DFT results

We ran r2SCAN + SOC + Boltzmann transport with a constant relaxation time on LaCoAl4 (Pmma) (r2SCAN structure, axes b < c < a) (remark: the same calculation in r2SCAN missed its lab check on Hall coefficients for a constant mean free path; a component's sign depends on the scattering that is assumed) and found that its ordinary low-field Hall coefficient R$_H$ for B ∥ a at 295 K (negative for electrons) is 38.4 ×10⁻¹⁰ m³/C, its ordinary R$_H$ at 295 K (H ∥ b, low-field limit, negative if electron-like) is 31.2 ×10⁻¹⁰ m³/C, its low-field ordinary R$_H$ (295 K, H ∥ c) is 64.1 ×10⁻¹⁰ m³/C and its directional mean of the ordinary Hall coefficient for ω$_{cτ}$ ≪ 1 at 295 K (R$_H$ < 0 for electrons) is 44.6 ×10⁻¹⁰ m³/C.
We ran LAK + Boltzmann transport with a constant relaxation time on orthorhombic Al$_2$Ba$_3$Ge$_2$ (Immm, No. 71) (r2SCAN structure, axes a < b < c) (remark: the same calculation in r2SCAN missed its lab check on Hall coefficients for a constant mean free path; a component's sign depends on the scattering that is assumed; so anisotropic that a polycrystal's value can lie far from the mean) and found that its ordinary low-field Hall coefficient R$_H$ for B ∥ a at 295 K (negative for electrons) is 45.8 ×10⁻¹⁰ m³/C, its ordinary R$_H$ at 295 K (H ∥ b, low-field limit, negative if electron-like) is -9.76 ×10⁻¹⁰ m³/C, its low-field ordinary R$_H$ (295 K, H ∥ c) is 5.09 ×10⁻¹⁰ m³/C and its directional mean of the ordinary Hall coefficient for ω$_{cτ}$ ≪ 1 at 295 K (R$_H$ < 0 for electrons) is 13.7 ×10⁻¹⁰ m³/C.
We ran PBEsol + Boltzmann transport with a constant mean free path on tetragonal Au$_2$InZr$_2$ (P4/mbm, No. 127) (r2SCAN structure) (remark: the same calculation in r2SCAN missed its lab check; a component's sign depends on the scattering that is assumed; so anisotropic that a polycrystal's value can lie far from the mean) and found that its ordinary low-field Hall coefficient R$_H$ for B ∥ a at 295 K (negative for electrons) is 2.46 ×10⁻¹⁰ m³/C, its low-field ordinary R$_H$ (295 K, H ∥ c) is -4.97 ×10⁻¹⁰ m³/C and its directional mean of the ordinary Hall coefficient for ω$_{cτ}$ ≪ 1 at 295 K (R$_H$ < 0 for electrons) is -0.022 ×10⁻¹⁰ m³/C.
We ran r2SCAN + SOC + Boltzmann transport with a constant relaxation time on Rh5B4 (P63/mmc) (r2SCAN structure) (remark: the same calculation in r2SCAN missed its lab check on Hall coefficients for a constant mean free path; a component's sign depends on the scattering that is assumed) and found that its ordinary low-field Hall coefficient R$_H$ for B ∥ a at 295 K (negative for electrons) is 4.86 ×10⁻¹⁰ m³/C, its low-field ordinary R$_H$ (295 K, H ∥ c) is -0.065 ×10⁻¹⁰ m³/C and its directional mean of the ordinary Hall coefficient for ω$_{cτ}$ ≪ 1 at 295 K (R$_H$ < 0 for electrons) is 3.22 ×10⁻¹⁰ m³/C.